bixbyite diindium trioxide (Ia-3, #206), gallium–magnesium defect pair (GaIn–MgIn), charge 0, spin 1/2, on the In site with 6 O at a mean 2.18 Å and the In site with 6 O at a mean 2.19 Å, about C1 symmetry, nucleus: In with 6 O at 2.18 to 2.20 Å, 3.78 Å from the atom with the most spin
functional: DD-PBE0 on HSE06 geometries
remark: a lower, rearranged state exists; the isotropic part lacks core polarization
isotropic ¹¹⁵In hyperfine coupling a: -26.7 MHz
axial ¹¹⁵In hyperfine coupling b (A∥ = a + 2b): -0.52 MHz